First-principles data

| Formula | Symmetry | Case | Theory | Calculated E<sub>g</sub> [eV] | lab value |
|---|---|---|---|---|---|
| CH<sub>2</sub>ClI | Pna2<sub>1</sub> | -0.5% biaxial strain in the (001) plane | HSE06+D3(BJ) | 4.66 | - |
| CsCd<sub>4</sub>N<sub>2</sub>As | P4/mmm | - | PBEsol | 0.00 | - |
| TiRh<sub>4</sub>Zn<sub>2</sub>Ge | P4/mmm | - | HSE06 | 0.00 | - |
| SrPb<sub>5</sub>Te<sub>6</sub> | C2/m | -3% biaxial strain in the (001) plane | HSE06 | 1.32 | - |
| Ge<sub>2</sub>Bi<sub>2</sub>S<sub>5</sub> | P3m1 | P3m1 order with 43% unlike pairs | HSE06 | 0.60 | - |
| Cs<sub>3</sub>NbO<sub>4</sub> | Imm2 | +0.75% biaxial strain in the (001) plane | Hartree-Fock | 11.95 | - |
| Fe<sub>5</sub>Co<sub>2</sub>Ni | R3m | +3.6% biaxial strain in the (0001) plane | HSEsol | 0.00 | - |
| ErCu2As2 | P-3m1, #164 | on the lattice of UCu2As2 | HSE06 | 0.00 | - |
| manganese monotelluride | P6<sub>3</sub>/mmc | -2% biaxial strain in the (0001) plane | PBEsol | 0.00 | unstrained MnTe (P63/mmc): band gap = 1.3 eV (approximate) |
| Ca<sub>2</sub>Pt<sub>2</sub>Hg | Immm | - | r2SCAN+SOC | 0.00 | - |
| Sc<sub>2</sub>MnRh<sub>3</sub> | P-3m1 | - | PBEsol+DMFT | 0.00 | - |
| Au<sub>2</sub>HgSnS<sub>2</sub>Te<sub>2</sub> | Fmm2 | on the lattice of Ag2HgSnS2Te2 | LDA | 0.00 | - |
| beta-divanadium pentoxide | - | +2% uniaxial strain along [010] | HSE06+D3(BJ) | 2.73 | unstrained V2O5 (Pmmn): band gap = 2.34 eV |
| V6MnCo | Cmmm | - | r2SCAN+rVV10 | 0.00 | - |
| CsPH | C2/m | - | PBEsol | 0.50 | - |
| Gd<sub>2</sub>Co<sub>2</sub>B<sub>3</sub>C | P1 | - | HSEsol | 0.00 | - |